According to r2SCAN+rVV10 shifted to the HSE06 gap, orthorhombic FrRbS$_2$ (space group Imm2) has a refractive index along the a axis at 589 nm of 1.78, a refractive index at 589 nm for light polarized along b of 1.99 and a n$_c$(589 nm) of 1.78.